Computed values

Calculations on In2SbP(110) (I-42d) with r2SCAN yield an ionisation energy of 5.07 eV. Calculations on FeSb2O6 (P4_2/mnm) with r2SCAN yield a formation energy from the elements of -1.55 eV/atom. With r2SCAN, we obtain for TaVMo(013) (Imma) a vacuum work function of 4.20 eV. Calculations on TaVO4 (I4_1md) with r2SCAN+U yield an atomic volume of 11.1 Å³/atom. Calculations on CuMn2O5 (C2/c) with r2SCAN+U yield a highest magnetic moment on any atom of 2.57 μB, a net magnetization of 0.75 T and a min(E_non-FM) − E_FM of -52 meV per magnetic atom. With r2SCAN, we obtain for LiCuO (I4/mmm) a magnetization M of 0.00 μB per atom. Calculations on zincblende magnesium selenide with HSE06 yield a calculated E_g (direct) of 3.62 eV. In experiments on it, the band gap is 4.05 eV (zinc blende, 300 K). Calculations on EuIr2Si2 (I4/mmm) with r2SCAN yield a modulus of rigidity (G) of 105.8 GPa and an E of 255 GPa.